NbWRu2Ni4Si10 in C2, No. 5 was studied in r²SCAN, where its shortest bond length from W to its first coordination sphere equals 2.445 Å and its maximum distance from W to its first-shell neighbors equals 2.910 Å.

Within AM05, BaPb3S4 in Cmmm, No. 65 (remark: without LO-TO splitting) is found to have an ω_max(Γ) of 245 cm⁻¹.